{"compound": "Si₂Ge₃C₇", "space_group": "Cm", "method": "LDA", "remark": "doubtful: it includes the strain energy of another functional's geometry", "ΔE_mix vs. Cm Si₅C₇ and Cm Ge₅C₇ [meV/atom]": 25.88}
{"compound": "SiGe4C7", "space_group": "Cm", "method": "r2SCAN", "remark": "doubtful: the cell and its end members may not have kept one structure", "ΔE_mix vs. Cm Si₅C₇ and Cm Ge₅C₇ [meV/atom]": 91.83}